Calculated properties

## low-density amorphous InGaZnO$_4$ (5.24 g/cm³), In atom (bonded to 4 O; 3.98 Å from the defect) at an O vacancy (charge 0; the missing O was bonded to 2 Ga and 1 Zn; nearest metals Zn at 1.5 Å, Ga at 1.5 Å, Ga at 2.6 Å, In at 3.3 Å and In at 3.8 Å)
LAK on r²SCAN geometries results
remark: such values missed their lab check, which had only other elements; a learned potential made the glass; includes a lasting rearrangement of the glass
¹¹⁵In NMR quadrupolar coupling parameter C_Q: 333 MHz